Relaxed structures from a DFT study of Pt on Mg's site in MgO (Fm-3m)

They can include metastable forms and reference structures, such as a clean host or a free molecule. Learned potentials proposed many of the starting structures, and made any amorphous part.

A periodic cell (Mg79O80Pt, charge -1, net moment 1 μB), relaxed in HSE06:
160
Lattice="4.2038 8.4076 -8.4076 8.4076 8.4076 4.2038 8.4076 -8.4076 4.2038" pbc="T T T"
O 8.411 4.215 -6.299
Mg 4.21 6.296 -6.308
O 6.309 6.302 -6.306
Mg 6.298 8.405 -6.296
O 8.408 8.413 -6.29
Mg 8.407 10.506 -6.291
O 8.408 12.598 -6.29
O 8.414 2.098 -4.202
Mg 10.513 2.098 -4.205
Mg 4.209 4.179 -4.227
O 6.315 4.185 -4.208
Mg 8.416 4.204 -4.204
O 10.513 4.201 -4.205
O 4.207 6.242 -4.237
Mg 6.304 6.287 -4.199
O 8.412 6.301 -4.204
Mg 10.513 6.302 -4.205
O 6.302 8.396 -4.196
Mg 8.403 8.404 -4.192
O 10.513 8.402 -4.205
O 8.421 10.506 -4.207
Mg 10.513 10.506 -4.205
O 12.605 10.506 -4.202
O 10.513 12.609 -4.205
Mg 6.332 0.017 -2.101
O 8.427 0.006 -2.1
Mg 10.526 -0.004 -2.095
O 12.615 -0.019 -2.11
O 2.097 2.098 -2.101
Mg 4.207 2.098 -2.103
O 6.317 2.098 -2.105
Mg 8.427 2.098 -2.099
O 10.51 2.098 -2.112
Mg 12.615 2.098 -2.131
O 14.725 2.098 -2.107
O 4.207 4.155 -2.103
Mg 6.332 4.179 -2.101
O 8.427 4.19 -2.1
Mg 10.526 4.2 -2.095
O 12.615 4.215 -2.11
Mg 14.705 4.198 -2.092
O 6.342 6.242 -2.103
Mg 8.413 6.296 -2.1
O 10.513 6.302 -2.104
Mg 12.618 6.308 -2.105
O 14.717 6.302 -2.103
O 8.419 8.389 -2.103
Mg 10.514 8.399 -2.108
O 12.618 8.413 -2.119
Mg 14.728 8.405 -2.113
O 16.819 8.389 -2.095
Mg 8.44 10.506 -2.102
O 10.515 10.506 -2.105
Mg 12.619 10.506 -2.119
O 14.709 10.506 -2.098
Mg 16.818 10.506 -2.074
Mg 10.514 12.612 -2.108
O 12.618 12.598 -2.119
Mg 14.728 12.606 -2.113
O 12.615 2.098 -0.143
Mg 6.304 -2.091 -0.006
O 8.411 -2.106 -0.001
Mg 10.518 -2.121 0.005
O 2.099 0.011 0.003
Mg 4.205 0.017 0.022
O 6.313 0.011 0.005
Mg 8.422 -0.002 0.011
O 10.521 -0.012 0.007
Mg 12.615 -0.025 0.05
Mg 2.103 2.098 0.004
O 4.209 2.098 0.007
Mg 6.314 2.098 0.002
O 8.407 2.098 -0.009
Mg 10.53 2.098 0.016
Mg 14.701 2.098 0.017
Mg 4.205 4.179 0.022
O 6.313 4.185 0.005
Mg 8.422 4.198 0.011
O 10.521 4.208 0.007
Mg 12.615 4.221 0.05
O 14.709 4.208 0.007
Mg 16.811 4.2 0.012
Mg 6.304 6.287 -0.006
O 8.411 6.302 -0.001
Mg 10.518 6.317 0.005
Mg 14.711 6.317 0.005
O 16.82 6.302 -0.001
Mg 18.921 6.302 -0.001
O 12.615 6.361 -0.034
Mg 8.4 8.405 -0.012
O 10.51 8.418 -0.007
Mg 12.617 8.424 -0.023
O 14.723 8.418 -0.004
Mg 16.824 8.399 0
O 18.921 8.402 -0.001
Mg 10.508 10.506 -0.003
O 12.613 10.506 -0.009
Mg 14.72 10.506 -0.006
O 10.51 12.593 -0.007
Mg 6.297 -4.208 2.094
O 8.395 -4.217 2.098
Mg 10.49 -4.228 2.099
O 10.48 -2.165 2.101
Mg 12.615 -2.244 2.101
Mg 4.205 -2.1 2.103
O 6.309 -2.105 2.102
Mg 8.409 -2.112 2.098
O 12.615 -0.358 2.101
Mg 6.308 -0.008 2.106
O 8.403 -0.019 2.101
Mg 10.563 -0.025 2.101
Mg 14.667 -0.025 2.101
O 6.307 2.098 2.104
Mg 8.382 2.098 2.101
O 10.37 2.098 2.101
Pt 12.614 2.098 2.101
O 14.859 2.098 2.101
Mg 6.308 4.204 2.106
O 8.403 4.215 2.101
Mg 10.563 4.221 2.101
Mg 14.667 4.221 2.101
O 16.826 4.215 2.101
O 12.615 4.554 2.101
O 6.309 6.301 2.102
Mg 8.409 6.308 2.098
Mg 16.821 6.308 2.104
O 18.921 6.301 2.1
O 10.48 6.361 2.101
Mg 12.615 6.44 2.101
O 14.75 6.361 2.101
O 8.395 8.413 2.098
Mg 10.49 8.424 2.099
O 12.615 8.449 2.101
O 8.408 -6.31 4.201
Mg 8.406 -4.203 4.202
O 10.507 -4.222 4.207
O 12.615 -2.165 4.236
O 8.41 -2.106 4.203
Mg 10.518 -2.121 4.198
Mg 8.419 -0.004 4.19
O 10.52 -0.012 4.195
Mg 12.615 -0.025 4.153
O 14.709 -0.012 4.196
Mg 10.529 2.098 4.185
Mg 14.699 2.098 4.187
O 16.823 2.098 4.211
Mg 8.419 4.2 4.19
O 10.52 4.208 4.195
Mg 12.615 4.221 4.153
O 14.709 4.208 4.196
Mg 16.808 4.198 4.191
O 8.41 6.302 4.203
Mg 10.518 6.317 4.198
O 12.615 6.361 4.236
Mg 8.406 8.399 4.202
O 12.615 2.098 4.345
Mg 12.612 -2.112 6.307
Mg 14.704 -0.004 6.297
O 14.72 2.098 6.314
Mg 16.803 2.098 6.301
